Computed values

## Al₄Zn₂Au₃Pt₃(011̄3) surface (P3̄m1)
r²SCAN results
vacuum work function: 4.77 eV

## NbCsB₂O₆ (Pmn2₁)
r²SCAN results
shear modulus G: 27 GPa
tensile modulus: 71 GPa